Computed values

atomic H adsorbed on Si-terminated CoSi2(111) precovered with 0.7 iPr-dad per nm², 1.49 nm² cell, iPr-dad: 1,4-diisopropyl-1,4-diazabutadiene by rev-vdW-DF2 -> nearest-neighbour H_ads–Co_surf distance 1.60 Å, nearest-neighbour H_ads–Si_surf distance 1.75 Å